Simulation summary

With HSE06, we obtain for SiGe5P8 (Cc, No. 9) a calculated Eg^dir of 0.880 eV.